Relaxed structures from a DFT study of V on Al's site at the threading edge (a-type) dislocation in AlN (P63mc)

They can include metastable forms and reference structures, such as a clean host or a free molecule. Learned potentials proposed many of the starting structures, and made any amorphous part.

The defect in the dipole's cell (Al339N340V, net moment 2 μB), relaxed in r2SCAN:
680
Lattice="26.4386 0 -0.0002 1.6211 26.9622 -0.0001 0 0 9.9566" pbc="T T T"
Al 20.937 19.044 0.003
Al 20.384 21.889 0.004
Al 23.949 21.877 0.014
N 8.982 9.06 1.821
N 22.196 16.237 1.847
N 25.052 16.326 1.827
N 23.459 19.179 1.833
N 26.338 19.422 1.848
N 18.917 0.21 1.898
N 22.186 0.184 1.898
N 15.623 0.344 1.899
N 25.482 0.267 1.897
N 2.371 0.424 1.896
N 12.3 0.538 1.899
N 5.698 0.587 1.898
N 8.998 0.648 1.9
N 20.567 2.833 1.894
N 23.808 2.845 1.894
N 0.642 2.94 1.895
N 17.322 2.905 1.896
N 3.961 3.102 1.897
N 14.033 3.06 1.898
N 7.325 3.301 1.901
N 10.681 3.279 1.901
N 19.004 5.521 1.892
N 22.188 5.485 1.89
N 25.381 5.529 1.891
N 15.801 5.636 1.897
N 2.169 5.652 1.897
N 12.527 5.842 1.905
N 5.466 5.869 1.905
N 8.985 6.245 1.931
N 20.656 8.186 1.882
N 23.725 8.185 1.882
N 17.612 8.285 1.883
N 26.78 8.282 1.882
N 3.337 8.472 1.879
N 14.624 8.465 1.88
N 11.751 8.737 1.857
N 6.206 8.763 1.855
N 22.188 10.873 1.873
N 25.177 10.938 1.873
N 19.209 10.954 1.875
N 1.685 11.129 1.876
N 16.269 11.142 1.878
N 4.585 11.387 1.871
N 13.367 11.376 1.872
N 7.484 11.628 1.857
N 10.477 11.621 1.858
N 20.717 13.608 1.865
N 23.657 13.573 1.862
N 17.806 13.817 1.874
N 26.588 13.774 1.871
N 3.048 14.043 1.876
N 14.897 14.045 1.876
N 5.981 14.248 1.87
N 11.972 14.246 1.871
N 8.978 14.317 1.869
N 19.332 16.472 1.866
N 1.496 16.707 1.881
N 16.434 16.719 1.877
N 4.455 16.893 1.876
N 13.489 16.899 1.877
N 7.462 16.99 1.876
N 10.488 16.992 1.876
N 20.904 19.13 1.858
N 18.076 19.375 1.875
N 2.841 19.526 1.88
N 15.103 19.542 1.881
N 5.89 19.636 1.882
N 12.058 19.646 1.882
N 8.976 19.678 1.882
N 20.405 21.857 1.903
N 23.934 21.859 1.908
N 17.034 22.088 1.897
N 27.322 22.07 1.897
N 4.152 22.213 1.892
N 13.782 22.246 1.893
N 7.374 22.305 1.89
N 10.576 22.318 1.89
N 22.166 24.48 1.902
N 18.845 24.588 1.902
N 25.496 24.552 1.901
N 2.402 24.725 1.896
N 15.517 24.789 1.898
N 5.707 24.875 1.895
N 12.234 24.927 1.896
N 8.977 24.956 1.895
V 24.972 18.195 2.422
Al 22.15 20.688 2.376
Al 18.931 2.016 2.474
Al 22.188 1.988 2.474
Al 15.651 2.149 2.474
Al 25.461 2.066 2.475
Al 2.331 2.217 2.475
Al 12.327 2.348 2.475
Al 5.67 2.393 2.475
Al 8.999 2.465 2.475
Al 20.588 4.631 2.476
Al 23.792 4.642 2.476
Al 0.581 4.733 2.477
Al 17.379 4.703 2.477
Al 3.856 4.892 2.479
Al 14.129 4.856 2.479
Al 7.224 5.097 2.497
Al 10.788 5.072 2.501
Al 19.102 7.317 2.479
Al 22.19 7.28 2.478
Al 25.283 7.323 2.479
Al 1.911 7.443 2.482
Al 16.049 7.431 2.482
Al 4.905 7.633 2.484
Al 13.061 7.614 2.484
Al 7.719 7.941 2.492
Al 10.23 7.918 2.489
Al 20.677 9.974 2.478
Al 23.701 9.973 2.477
Al 17.683 10.08 2.479
Al 26.706 10.074 2.478
Al 3.22 10.269 2.477
Al 14.738 10.266 2.477
Al 6.115 10.537 2.474
Al 11.839 10.518 2.473
Al 8.979 10.761 2.471
Al 22.182 12.646 2.475
Al 19.208 12.738 2.476
Al 25.174 12.717 2.474
Al 1.673 12.921 2.476
Al 16.284 12.941 2.475
Al 4.577 13.176 2.475
Al 13.374 13.168 2.474
Al 7.495 13.379 2.477
Al 10.459 13.374 2.476
Al 23.661 15.325 2.476
Al 20.703 15.372 2.472
Al 17.812 15.61 2.474
Al 26.581 15.557 2.475
Al 3.036 15.839 2.475
Al 14.907 15.841 2.475
Al 5.983 16.023 2.477
Al 11.965 16.022 2.477
Al 8.976 16.088 2.477
Al 22.194 17.971 2.458
Al 19.418 18.257 2.468
Al 1.405 18.508 2.476
Al 16.536 18.515 2.475
Al 4.395 18.679 2.475
Al 13.551 18.685 2.476
Al 7.443 18.772 2.475
Al 10.508 18.774 2.475
Al 18.626 21.114 2.451
Al 25.716 21.116 2.454
Al 2.569 21.3 2.465
Al 15.354 21.318 2.467
Al 5.79 21.418 2.471
Al 12.156 21.43 2.471
Al 8.977 21.463 2.472
Al 20.488 23.661 2.463
Al 23.843 23.652 2.465
Al 27.213 23.848 2.471
Al 17.133 23.879 2.47
Al 4.088 23.999 2.471
Al 13.843 24.037 2.472
Al 7.358 24.095 2.472
Al 10.598 24.11 2.473
Al 22.168 26.298 2.471
Al 18.869 26.4 2.471
Al 25.469 26.357 2.472
Al 2.361 26.515 2.473
Al 15.547 26.592 2.472
Al 5.685 26.67 2.473
Al 12.25 26.73 2.473
Al 8.978 26.757 2.473
N 7.689 7.846 4.343
N 10.262 7.83 4.343
N 8.978 10.73 4.33
N 20.691 15.342 4.347
N 22.193 17.909 4.312
N 19.418 18.225 4.347
N 18.931 2.035 4.385
N 22.189 2.008 4.384
N 25.462 2.09 4.384
N 2.333 2.246 4.386
N 15.648 2.173 4.387
N 5.674 2.42 4.39
N 12.321 2.374 4.391
N 8.998 2.489 4.391
N 20.589 4.643 4.38
N 17.382 4.716 4.382
N 23.792 4.656 4.379
N 0.577 4.751 4.381
N 3.851 4.913 4.386
N 14.132 4.874 4.387
N 7.236 5.127 4.394
N 10.768 5.106 4.393
N 19.108 7.315 4.371
N 22.19 7.281 4.371
N 25.279 7.324 4.371
N 1.896 7.435 4.369
N 16.063 7.42 4.37
N 4.872 7.608 4.363
N 13.092 7.587 4.364
N 20.676 9.966 4.366
N 23.703 9.966 4.365
N 17.677 10.063 4.366
N 26.711 10.062 4.365
N 14.733 10.244 4.366
N 3.224 10.251 4.366
N 6.119 10.508 4.354
N 11.835 10.489 4.356
N 22.185 12.639 4.359
N 19.194 12.717 4.36
N 25.185 12.705 4.358
N 1.683 12.909 4.365
N 16.269 12.918 4.365
N 13.36 13.145 4.363
N 4.59 13.153 4.362
N 7.502 13.359 4.353
N 10.451 13.354 4.353
N 23.681 15.324 4.351
N 17.8 15.587 4.362
N 26.584 15.561 4.362
N 3.046 15.819 4.365
N 14.898 15.821 4.367
N 5.99 16.01 4.363
N 11.958 16.008 4.364
N 8.975 16.077 4.362
N 24.966 18.19 4.418
N 1.394 18.488 4.367
N 16.543 18.498 4.369
N 4.389 18.672 4.372
N 13.554 18.677 4.372
N 7.442 18.77 4.371
N 10.509 18.771 4.371
N 22.154 20.729 4.424
N 18.639 21.121 4.393
N 25.703 21.099 4.398
N 2.56 21.309 4.385
N 15.364 21.326 4.386
N 5.786 21.43 4.381
N 12.16 21.439 4.381
N 8.977 21.474 4.379
N 20.485 23.686 4.39
N 23.842 23.669 4.391
N 17.132 23.902 4.387
N 27.21 23.867 4.388
N 4.088 24.023 4.385
N 7.359 24.116 4.383
N 10.598 24.128 4.383
N 13.843 24.057 4.385
N 22.167 26.317 4.389
N 18.865 26.424 4.388
N 25.47 26.38 4.388
N 2.362 26.544 4.386
N 15.542 26.618 4.388
N 5.688 26.699 4.387
N 8.98 26.781 4.386
N 12.247 26.754 4.387
Al 12.539 5.849 4.94
Al 5.451 5.877 4.939
Al 8.98 6.301 4.862
Al 8.98 9.001 4.941
Al 18.915 0.233 4.962
Al 22.188 0.207 4.962
Al 25.485 0.295 4.962
Al 15.618 0.37 4.962
Al 2.373 0.454 4.963
Al 5.7 0.612 4.961
Al 12.296 0.563 4.96
Al 8.997 0.669 4.96
Al 17.321 2.925 4.961
Al 20.568 2.852 4.962
Al 23.809 2.867 4.962
Al 0.643 2.965 4.961
Al 3.959 3.129 4.959
Al 14.032 3.084 4.959
Al 7.325 3.326 4.953
Al 10.679 3.306 4.952
Al 19.009 5.531 4.961
Al 22.189 5.497 4.962
Al 25.377 5.542 4.96
Al 15.811 5.644 4.957
Al 2.158 5.664 4.956
Al 20.658 8.185 4.965
Al 23.724 8.185 4.964
Al 17.615 8.277 4.965
Al 26.776 8.278 4.964
Al 14.631 8.448 4.964
Al 3.33 8.458 4.964
Al 6.21 8.726 4.955
Al 11.748 8.702 4.955
Al 19.201 10.94 4.966
Al 22.189 10.868 4.966
Al 25.183 10.931 4.966
Al 1.692 11.116 4.965
Al 16.259 11.122 4.965
Al 4.597 11.363 4.963
Al 13.355 11.352 4.963
Al 7.494 11.598 4.961
Al 10.465 11.592 4.961
Al 20.708 13.588 4.966
Al 23.671 13.572 4.966
Al 17.793 13.795 4.964
Al 26.592 13.773 4.963
Al 3.064 14.021 4.964
Al 14.883 14.022 4.964
Al 5.993 14.228 4.965
Al 11.958 14.225 4.965
Al 8.977 14.301 4.963
Al 22.191 16.204 4.96
Al 19.328 16.444 4.963
Al 25.054 16.41 4.973
Al 1.509 16.685 4.963
Al 16.429 16.696 4.966
Al 4.461 16.878 4.968
Al 13.483 16.882 4.968
Al 7.464 16.981 4.966
Al 10.486 16.982 4.967
Al 23.454 19.015 5.011
Al 20.939 19.052 4.974
Al 18.107 19.349 4.973
Al 26.268 19.331 4.984
Al 2.82 19.517 4.97
Al 15.117 19.531 4.971
Al 5.884 19.634 4.968
Al 12.062 19.643 4.968
Al 8.975 19.679 4.967
Al 20.383 21.891 4.991
Al 23.944 21.872 4.985
Al 17.037 22.106 4.968
Al 27.315 22.076 4.968
Al 4.149 22.229 4.966
Al 7.374 22.319 4.965
Al 10.577 22.33 4.965
Al 13.786 22.258 4.966
Al 22.166 24.5 4.965
Al 18.838 24.615 4.964
Al 25.499 24.575 4.965
Al 2.401 24.75 4.965
Al 15.513 24.813 4.963
Al 5.708 24.899 4.964
Al 12.233 24.947 4.963
Al 8.978 24.975 4.963
N 11.751 8.737 6.836
N 6.205 8.763 6.834
N 8.981 9.06 6.799
N 4.585 11.387 6.849
N 7.483 11.628 6.835
N 10.477 11.621 6.836
N 20.716 13.608 6.843
N 23.664 13.593 6.84
N 26.579 13.796 6.849
N 5.98 14.248 6.849
N 11.972 14.246 6.849
N 8.978 14.316 6.847
N 22.189 16.233 6.817
N 19.332 16.473 6.846
N 20.905 19.131 6.829
N 18.918 0.209 6.876
N 22.187 0.182 6.876
N 15.623 0.344 6.877
N 25.481 0.265 6.876
N 2.37 0.422 6.875
N 12.3 0.539 6.878
N 5.698 0.587 6.877
N 8.998 0.648 6.878
N 20.567 2.833 6.872
N 23.808 2.845 6.872
N 0.642 2.939 6.874
N 17.322 2.905 6.874
N 3.96 3.102 6.876
N 14.033 3.06 6.877
N 7.325 3.301 6.879
N 10.681 3.279 6.879
N 19.005 5.522 6.87
N 22.188 5.486 6.868
N 25.381 5.529 6.87
N 15.801 5.636 6.875
N 2.169 5.652 6.875
N 12.527 5.842 6.883
N 5.466 5.869 6.883
N 8.985 6.245 6.909
N 20.657 8.188 6.86
N 23.725 8.187 6.86
N 17.612 8.285 6.861
N 26.779 8.284 6.86
N 3.336 8.474 6.857
N 14.624 8.465 6.858
N 22.19 10.88 6.851
N 25.176 10.944 6.852
N 19.209 10.954 6.853
N 1.682 11.136 6.855
N 16.269 11.142 6.856
N 13.367 11.376 6.85
N 17.806 13.817 6.853
N 3.049 14.043 6.854
N 14.897 14.045 6.854
N 25.05 16.441 6.857
N 1.507 16.704 6.851
N 16.434 16.719 6.856
N 4.456 16.893 6.855
N 13.489 16.898 6.855
N 7.462 16.99 6.854
N 10.488 16.992 6.854
N 23.478 19.121 6.864
N 18.074 19.376 6.853
N 26.3 19.356 6.868
N 2.835 19.524 6.857
N 15.103 19.542 6.859
N 5.889 19.635 6.86
N 12.057 19.646 6.86
N 8.975 19.678 6.86
N 23.928 21.839 6.879
N 20.396 21.858 6.885
N 17.033 22.089 6.876
N 27.318 22.052 6.874
N 4.152 22.211 6.87
N 13.782 22.246 6.871
N 7.374 22.305 6.869
N 10.576 22.318 6.869
N 22.166 24.476 6.881
N 25.494 24.545 6.88
N 18.844 24.589 6.88
N 2.399 24.719 6.875
N 15.516 24.79 6.876
N 5.706 24.874 6.873
N 12.234 24.927 6.874
N 8.977 24.955 6.873
Al 8.978 10.761 7.45
Al 23.668 15.353 7.446
Al 26.576 15.585 7.448
Al 22.182 17.96 7.437
Al 19.419 18.261 7.444
Al 22.172 20.666 7.352
Al 18.626 21.115 7.429
Al 25.714 21.091 7.424
Al 2.57 21.296 7.445
Al 15.354 21.318 7.446
Al 5.79 21.418 7.449
Al 12.155 21.43 7.45
Al 23.842 23.639 7.441
Al 20.486 23.659 7.442
Al 27.21 23.836 7.447
Al 17.133 23.879 7.448
Al 4.087 23.997 7.45
Al 22.168 26.295 7.449
Al 18.869 26.4 7.45
Al 25.469 26.352 7.45
Al 18.932 2.016 7.452
Al 22.188 1.987 7.452
Al 15.652 2.149 7.453
Al 25.46 2.064 7.453
Al 2.331 2.216 7.454
Al 12.327 2.348 7.454
Al 5.67 2.392 7.453
Al 8.999 2.465 7.453
Al 20.588 4.631 7.454
Al 23.792 4.641 7.454
Al 0.581 4.733 7.455
Al 17.379 4.703 7.455
Al 3.856 4.892 7.458
Al 14.129 4.857 7.457
Al 7.224 5.097 7.475
Al 10.788 5.072 7.48
Al 19.103 7.317 7.458
Al 22.19 7.281 7.457
Al 25.283 7.324 7.457
Al 1.911 7.444 7.46
Al 16.049 7.431 7.46
Al 4.904 7.634 7.462
Al 13.061 7.614 7.462
Al 7.719 7.941 7.47
Al 10.23 7.918 7.467
Al 20.679 9.977 7.456
Al 23.701 9.976 7.455
Al 17.683 10.08 7.457
Al 26.705 10.078 7.456
Al 3.217 10.272 7.455
Al 14.738 10.266 7.455
Al 6.114 10.537 7.452
Al 11.839 10.518 7.451
Al 19.208 12.737 7.454
Al 22.187 12.655 7.452
Al 25.173 12.726 7.453
Al 1.666 12.932 7.452
Al 16.284 12.941 7.454
Al 4.576 13.175 7.453
Al 13.374 13.168 7.453
Al 7.495 13.379 7.455
Al 10.459 13.374 7.455
Al 20.703 15.37 7.451
Al 17.811 15.61 7.452
Al 3.037 15.837 7.454
Al 14.907 15.841 7.454
Al 5.984 16.023 7.455
Al 11.965 16.022 7.455
Al 8.976 16.088 7.455
Al 24.963 18.227 7.45
Al 1.405 18.497 7.453
Al 16.536 18.515 7.454
Al 4.392 18.679 7.453
Al 13.551 18.685 7.454
Al 7.442 18.772 7.453
Al 10.508 18.774 7.453
Al 8.977 21.463 7.45
Al 13.843 24.037 7.45
Al 7.357 24.095 7.451
Al 10.597 24.11 7.451
Al 2.359 26.512 7.451
Al 15.547 26.592 7.451
Al 5.684 26.669 7.451
Al 12.25 26.73 7.451
Al 8.978 26.757 7.451
N 19.107 7.314 9.349
N 22.19 7.281 9.349
N 25.279 7.323 9.349
N 1.896 7.435 9.347
N 16.063 7.42 9.348
N 4.872 7.608 9.341
N 13.092 7.587 9.342
N 7.689 7.846 9.322
N 10.262 7.83 9.322
N 20.676 9.966 9.343
N 23.703 9.966 9.343
N 17.677 10.063 9.345
N 26.711 10.062 9.343
N 14.733 10.244 9.345
N 3.224 10.251 9.343
N 6.119 10.508 9.332
N 11.835 10.489 9.334
N 8.978 10.73 9.308
N 22.184 12.638 9.335
N 19.194 12.716 9.339
N 25.186 12.705 9.337
N 1.684 12.908 9.341
N 16.269 12.918 9.344
N 13.36 13.145 9.342
N 4.59 13.153 9.341
N 7.502 13.359 9.331
N 10.451 13.354 9.331
N 20.691 15.342 9.328
N 23.672 15.319 9.315
N 17.8 15.586 9.34
N 26.593 15.557 9.329
N 3.047 15.818 9.346
N 14.897 15.821 9.345
N 5.991 16.01 9.342
N 11.958 16.008 9.342
N 8.976 16.077 9.341
N 22.188 17.903 9.294
N 19.417 18.225 9.325
N 24.968 18.188 9.347
N 1.398 18.48 9.345
N 16.542 18.498 9.348
N 4.39 18.673 9.349
N 7.442 18.77 9.349
N 10.509 18.771 9.349
N 18.931 2.035 9.363
N 22.189 2.008 9.362
N 25.462 2.09 9.362
N 2.333 2.246 9.364
N 15.648 2.173 9.365
N 5.674 2.42 9.369
N 12.321 2.374 9.369
N 8.998 2.489 9.369
N 20.589 4.643 9.358
N 17.382 4.716 9.36
N 23.792 4.656 9.357
N 0.577 4.751 9.359
N 3.851 4.913 9.364
N 14.132 4.874 9.365
N 7.236 5.127 9.372
N 10.768 5.106 9.372
N 13.554 18.677 9.35
N 22.16 20.726 9.391
N 18.638 21.121 9.373
N 25.696 21.104 9.364
N 2.558 21.307 9.365
N 15.364 21.326 9.364
N 5.785 21.43 9.359
N 12.16 21.439 9.359
N 8.977 21.474 9.358
N 20.485 23.686 9.369
N 23.842 23.669 9.367
N 17.132 23.902 9.366
N 27.209 23.865 9.364
N 4.087 24.022 9.363
N 7.359 24.116 9.361
N 10.598 24.128 9.361
N 13.843 24.057 9.363
N 22.168 26.317 9.367
N 18.865 26.424 9.367
N 25.47 26.38 9.365
N 2.362 26.544 9.364
N 15.542 26.618 9.366
N 5.688 26.699 9.365
N 8.98 26.781 9.365
N 12.247 26.754 9.365
Al 8.98 6.301 9.84
Al 18.915 0.233 9.94
Al 22.188 0.207 9.94
Al 25.485 0.295 9.94
Al 15.618 0.37 9.94
Al 2.373 0.454 9.94
Al 5.7 0.612 9.939
Al 12.296 0.563 9.939
Al 8.997 0.669 9.938
Al 17.321 2.925 9.939
Al 20.568 2.852 9.94
Al 23.81 2.867 9.94
Al 0.643 2.965 9.939
Al 3.959 3.129 9.937
Al 14.032 3.084 9.937
Al 7.325 3.326 9.931
Al 10.678 3.306 9.931
Al 19.009 5.531 9.939
Al 22.189 5.497 9.94
Al 25.377 5.542 9.938
Al 15.811 5.644 9.935
Al 2.158 5.664 9.934
Al 12.539 5.849 9.918
Al 5.451 5.877 9.917
Al 20.657 8.185 9.942
Al 23.724 8.185 9.942
Al 17.615 8.277 9.943
Al 26.776 8.278 9.942
Al 14.631 8.448 9.943
Al 3.33 8.458 9.942
Al 6.21 8.726 9.934
Al 11.748 8.702 9.934
Al 8.98 9.001 9.92
Al 19.201 10.939 9.944
Al 22.189 10.868 9.944
Al 25.183 10.93 9.944
Al 1.693 11.116 9.942
Al 16.259 11.122 9.943
Al 4.597 11.363 9.941
Al 13.355 11.352 9.941
Al 7.494 11.598 9.939
Al 10.465 11.592 9.939
Al 20.708 13.586 9.944
Al 23.669 13.571 9.943
Al 17.792 13.794 9.942
Al 26.595 13.772 9.942
Al 3.064 14.02 9.942
Al 14.883 14.022 9.943
Al 5.993 14.228 9.943
Al 11.958 14.225 9.943
Al 8.978 14.301 9.941
Al 22.192 16.2 9.943
Al 19.328 16.444 9.94
Al 25.055 16.389 9.923
Al 1.509 16.682 9.945
Al 16.428 16.696 9.945
Al 4.462 16.878 9.945
Al 13.483 16.882 9.946
Al 7.464 16.981 9.945
Al 10.486 16.982 9.945
Al 23.448 19.044 9.929
Al 26.274 19.342 9.93
Al 2.82 19.514 9.949
Al 15.117 19.531 9.949
Al 5.884 19.634 9.947
Al 12.062 19.643 9.947
Al 8.975 19.679 9.946
Al 17.037 22.106 9.946
Al 27.312 22.077 9.949
Al 4.148 22.228 9.945
Al 7.374 22.319 9.943
Al 10.577 22.33 9.943
Al 13.786 22.258 9.944
Al 22.167 24.501 9.942
Al 18.838 24.615 9.942
Al 25.499 24.576 9.942
Al 2.401 24.75 9.943
Al 15.513 24.813 9.942
Al 5.708 24.899 9.942
Al 12.233 24.947 9.941
Al 8.978 24.975 9.941
Al 18.106 19.349 9.95
